First-principles data

Q: What does HSE06 hybrid DFT give for the point defect Na_Rb in In₂TlRbCl₄ (P2/m, No. 10) (1 of 4 replaced)?
A: The substitution energy E_sub is 0.32 eV.

Task: estimate the r2SCAN+D3(BJ) result for Ag substituting for As (6-fold site) in alpha-As2Te3 (C2/m) (1 in 12).
Answer: substitution energy E_sub 0.69 eV

Q: What does MACE-MPA-0 (machine-learned potential) give for the point defect Re_Nb (6-fold site) in hexagonal perovskite Nb₄Ba₅O₁₅ (1 of 4 replaced)?
A: The substitution energy E_sub is 4.20 eV.

Task: estimate the r2SCAN meta-GGA result for the point defect Zr_Ta in TiSi₃TaC₅ (P3m1, No. 156) (1 of 4 replaced).
Answer: substitution energy E_sub 0.03 eV